Simulation summary

The Mössbauer hyperfine parameters of 119Sn in La2Pt4SnZn3 (P-4m2) was studied in r2SCAN meta-GGA, where its isomer shift against CaSnO3 or SnO2 (Sn) equals 1.65 mm/s, its quadrupole splitting (Sn) equals 0.36 mm/s, its field gradient Vzz (Sn) equals -4.36 ×10²¹ V/m² and its field gradient's asymmetry (Sn) equals 0.00.
Within r2SCAN meta-GGA, the 119Sn Mössbauer spectrum of Pd5AlSn (P4/mmm) is found to have an isomer shift against CaSnO3 or SnO2 (Sn) of 1.59 mm/s, a quadrupole splitting (Sn) of 0.25 mm/s, a field gradient Vzz (Sn) of -3.07 ×10²¹ V/m² and a field gradient's asymmetry (Sn) of 0.00.
The Mössbauer hyperfine parameters of 119Sn in In4Mg2SnZr (I4/mmm) was studied in r2SCAN meta-GGA, where its isomer shift against CaSnO3 or SnO2 (Sn) equals 2.86 mm/s, its quadrupole splitting (Sn) equals -0.18 mm/s, its field gradient Vzz (Sn) equals 2.19 ×10²¹ V/m² and its field gradient's asymmetry (Sn) equals 0.00.
The 119Sn Mössbauer spectrum of CH3NH3SnI3 (Pm) was studied in r2SCAN+rVV10, where its isomer shift against CaSnO3 or SnO2 (Sn) equals 3.77 mm/s, its quadrupole splitting (Sn) equals 0.27 mm/s, its field gradient Vzz (Sn) equals -3.09 ×10²¹ V/m² and its field gradient's asymmetry (Sn) equals 0.54.
The 119Sn Mössbauer spectrum of InSnS3 (P-31m) was studied in r2SCAN+rVV10, where its isomer shift against CaSnO3 or SnO2 (Sn) equals 1.61 mm/s, its quadrupole splitting (Sn) equals 0.99 mm/s, its field gradient Vzz (Sn) equals -12.0 ×10²¹ V/m² and its field gradient's asymmetry (Sn) equals 0.00.
Within r2SCAN meta-GGA, the Mössbauer hyperfine parameters of 119Sn in O6SnTeYb (P312) is found to have an isomer shift against CaSnO3 or SnO2 (Sn) of 0.27 mm/s, a quadrupole splitting (Sn) of -0.53 mm/s, a field gradient Vzz (Sn) of 6.39 ×10²¹ V/m² and a field gradient's asymmetry (Sn) of 0.00.
The Mössbauer hyperfine parameters of 119Sn in Nb4SnTi (Cmmm) was studied in r2SCAN meta-GGA, where its isomer shift against CaSnO3 or SnO2 (Sn) equals 1.52 mm/s, its quadrupole splitting (Sn) equals -0.33 mm/s, its field gradient Vzz (Sn) equals 3.52 ×10²¹ V/m² and its field gradient's asymmetry (Sn) equals 0.94.
Within r2SCAN meta-GGA, the Mössbauer hyperfine parameters of 119Sn in Ir9Si2Sn3Y3 (P-62m) is found to have an isomer shift against CaSnO3 or SnO2 (Sn) of 1.25 mm/s, a quadrupole splitting (Sn) of 0.26 mm/s, a field gradient Vzz (Sn) of -2.80 ×10²¹ V/m² and a field gradient's asymmetry (Sn) of 0.80.
The Mössbauer hyperfine parameters of 119Sn in Hf4InSn (Cmmm) was studied in r2SCAN meta-GGA, where its isomer shift against CaSnO3 or SnO2 (Sn) equals 1.67 mm/s, its quadrupole splitting (Sn) equals 0.94 mm/s, its field gradient Vzz (Sn) equals -11.3 ×10²¹ V/m² and its field gradient's asymmetry (Sn) equals 0.02.
The Mössbauer hyperfine parameters of 119Sn in Co6La12Sn (Im-3) was studied in r2SCAN meta-GGA, where its isomer shift against CaSnO3 or SnO2 (Sn) equals 1.88 mm/s, its quadrupole splitting (Sn) equals 0.00 mm/s, its field gradient Vzz (Sn) equals 0.044 ×10²¹ V/m² and its field gradient's asymmetry (Sn) equals 0.85.
Within r2SCAN meta-GGA, the Mössbauer hyperfine parameters of 119Sn in Nb6SnZn (Cmmm) is found to have an isomer shift against CaSnO3 or SnO2 (Sn) of 1.43 mm/s, a quadrupole splitting (Sn) of 0.34 mm/s, a field gradient Vzz (Sn) of -4.04 ×10²¹ V/m² and a field gradient's asymmetry (Sn) of 0.42.
Within r2SCAN meta-GGA, the 119Sn Mössbauer spectrum of AgCrSnSe4 (Imma) is found to have an isomer shift against CaSnO3 or SnO2 (Sn) of 1.58 mm/s, a quadrupole splitting (Sn) of 0.25 mm/s, a field gradient Vzz (Sn) of -2.97 ×10²¹ V/m² and a field gradient's asymmetry (Sn) of 0.26.
The Mössbauer hyperfine parameters of 119Sn in C16H12O4Sn (P-42_1c) was studied in r2SCAN+rVV10, where its isomer shift against CaSnO3 or SnO2 (Sn) equals 1.03 mm/s, its quadrupole splitting (Sn) equals -0.13 mm/s, its field gradient Vzz (Sn) equals 1.52 ×10²¹ V/m² and its field gradient's asymmetry (Sn) equals 0.00.
The Mössbauer hyperfine parameters of 119Sn in Ge2Rh5Sc2Sn (P4/mbm) was studied in r2SCAN meta-GGA, where its isomer shift against CaSnO3 or SnO2 (Sn) equals 1.42 mm/s, its quadrupole splitting (Sn) equals 0.05 mm/s, its field gradient Vzz (Sn) equals -0.64 ×10²¹ V/m² and its field gradient's asymmetry (Sn) equals 0.00.
The 119Sn Mössbauer spectrum of K2HgSnTe2Se2 (Fmm2) was studied in r2SCAN+rVV10, where its isomer shift against CaSnO3 or SnO2 (Sn) equals 1.72 mm/s, its quadrupole splitting (Sn) equals -0.21 mm/s, its field gradient Vzz (Sn) equals 2.45 ×10²¹ V/m² and its field gradient's asymmetry (Sn) equals 0.57.
The Mössbauer hyperfine parameters of 119Sn in CuScSnTe3 (P2_1/m) was studied in r2SCAN+rVV10, where its isomer shift against CaSnO3 or SnO2 (Sn) equals 3.73 mm/s, its quadrupole splitting (Sn) equals 0.43 mm/s, its field gradient Vzz (Sn) equals -5.04 ×10²¹ V/m² and its field gradient's asymmetry (Sn) equals 0.42.
Within r2SCAN meta-GGA, the Mössbauer hyperfine parameters of 119Sn in cubic Co2NbSn is found to have an isomer shift against CaSnO3 or SnO2 (Sn) of 1.10 mm/s, a quadrupole splitting (Sn) of 0.01 mm/s, a field gradient Vzz (Sn) of -0.091 ×10²¹ V/m² and a field gradient's asymmetry (Sn) of 0.12.
The Mössbauer hyperfine parameters of 119Sn in LaSe5SnSr2 (Cmc2_1) was studied in r2SCAN+rVV10, where its isomer shift against CaSnO3 or SnO2 (Sn) equals 2.78 mm/s, its quadrupole splitting (Sn) equals -1.42 mm/s, its field gradient Vzz (Sn) equals 15.1 ×10²¹ V/m² and its field gradient's asymmetry (Sn) equals 0.94.
The Mössbauer hyperfine parameters of 119Sn in Br6PbRb2Sn (P2_1/c) was studied in r2SCAN+rVV10, where its isomer shift against CaSnO3 or SnO2 (Sn) equals 4.16 mm/s, its quadrupole splitting (Sn) equals -0.11 mm/s, its field gradient Vzz (Sn) equals 1.28 ×10²¹ V/m² and its field gradient's asymmetry (Sn) equals 0.33.
Within r2SCAN meta-GGA, the Mössbauer hyperfine parameters of 119Sn in Au4CuSnZn2 (R-3m) is found to have an isomer shift against CaSnO3 or SnO2 (Sn) of 2.43 mm/s, a quadrupole splitting (Sn) of -0.75 mm/s, a field gradient Vzz (Sn) of 9.08 ×10²¹ V/m² and a field gradient's asymmetry (Sn) of 0.00.
The Mössbauer hyperfine parameters of 119Sn in stannous tungstate (P2_13) was studied in r2SCAN meta-GGA, where its isomer shift against CaSnO3 or SnO2 (Sn) equals 3.53 mm/s, its quadrupole splitting (Sn) equals 1.75 mm/s, its field gradient Vzz (Sn) equals -21.1 ×10²¹ V/m² and its field gradient's asymmetry (Sn) equals 0.00.
The Mössbauer hyperfine parameters of 119Sn in Ag3Bi2Se6Sn (C2/m) was studied in r2SCAN meta-GGA, where its isomer shift against CaSnO3 or SnO2 (Sn) equals 3.04 mm/s, its quadrupole splitting (Sn) equals 0.04 mm/s, its field gradient Vzz (Sn) equals -0.45 ×10²¹ V/m² and its field gradient's asymmetry (Sn) equals 0.78.
Within r2SCAN meta-GGA, the Mössbauer hyperfine parameters of 119Sn in Nb2SnTi (P4/mmm) is found to have an isomer shift against CaSnO3 or SnO2 (Sn) of 1.44 mm/s, a quadrupole splitting (Sn) of 0.03 mm/s, a field gradient Vzz (Sn) of -0.35 ×10²¹ V/m² and a field gradient's asymmetry (Sn) of 0.00.
Within r2SCAN meta-GGA, the Mössbauer hyperfine parameters of 119Sn in PrRhSn (P-62m) is found to have an isomer shift against CaSnO3 or SnO2 (Sn) of 1.76 mm/s, a quadrupole splitting (Sn) of 0.77 mm/s, a field gradient Vzz (Sn) of -8.45 ×10²¹ V/m² and a field gradient's asymmetry (Sn) of 0.79.
Within r2SCAN meta-GGA, the Mössbauer hyperfine parameters of 119Sn in Au7Ge2Sn2 (C2/m) is found to have an isomer shift against CaSnO3 or SnO2 (Sn) of 2.46 mm/s, a quadrupole splitting (Sn) of 0.47 mm/s, a field gradient Vzz (Sn) of -5.19 ×10²¹ V/m² and a field gradient's asymmetry (Sn) of 0.75.
The Mössbauer hyperfine parameters of 119Sn in LaMg2PtSn (I4mm) was studied in r2SCAN meta-GGA, where its isomer shift against CaSnO3 or SnO2 (Sn) equals 1.83 mm/s, its quadrupole splitting (Sn) equals -0.68 mm/s, its field gradient Vzz (Sn) equals 8.23 ×10²¹ V/m² and its field gradient's asymmetry (Sn) equals 0.00.
The Mössbauer hyperfine parameters of 119Sn in BaPt4Sn4 (P4_2/n) was studied in r2SCAN meta-GGA, where its isomer shift against CaSnO3 or SnO2 (Sn) equals 1.76 mm/s, its quadrupole splitting (Sn) equals -0.67 mm/s, its field gradient Vzz (Sn) equals 7.13 ×10²¹ V/m² and its field gradient's asymmetry (Sn) equals 0.94.
The 119Sn Mössbauer spectrum of Sr2Y2Sn2O (I4/mmm) was studied in r2SCAN meta-GGA, where its isomer shift against CaSnO3 or SnO2 (Sn) equals 1.77 mm/s, its quadrupole splitting (Sn) equals 0.20 mm/s, its field gradient Vzz (Sn) equals -2.35 ×10²¹ V/m² and its field gradient's asymmetry (Sn) equals 0.00.
The Mössbauer hyperfine parameters of 119Sn in Pd4Sn2Sr3 (C2/m) was studied in r2SCAN meta-GGA, where its isomer shift against CaSnO3 or SnO2 (Sn) equals 1.72 mm/s, its quadrupole splitting (Sn) equals -0.79 mm/s, its field gradient Vzz (Sn) equals 9.50 ×10²¹ V/m² and its field gradient's asymmetry (Sn) equals 0.14.
Within r2SCAN meta-GGA, the Mössbauer hyperfine parameters of 119Sn in Ag2In8Sn (P-1) is found to have an isomer shift against CaSnO3 or SnO2 (Sn) of 2.59 mm/s, a quadrupole splitting (Sn) of 0.72 mm/s, a field gradient Vzz (Sn) of -8.48 ×10²¹ V/m² and a field gradient's asymmetry (Sn) of 0.33.
The 119Sn Mössbauer spectrum of La5Ni2Sn (I4/mcm) was studied in r2SCAN meta-GGA, where its isomer shift against CaSnO3 or SnO2 (Sn) equals 1.83 mm/s, its quadrupole splitting (Sn) equals 0.35 mm/s, its field gradient Vzz (Sn) equals -4.21 ×10²¹ V/m² and its field gradient's asymmetry (Sn) equals 0.00.
The Mössbauer hyperfine parameters of 119Sn in Mn3Rh4Sn (I4/mmm) was studied in r2SCAN meta-GGA, where its isomer shift against CaSnO3 or SnO2 (Sn) equals 1.30 mm/s, its quadrupole splitting (Sn) equals -0.09 mm/s, its field gradient Vzz (Sn) equals 1.14 ×10²¹ V/m² and its field gradient's asymmetry (Sn) equals 0.00.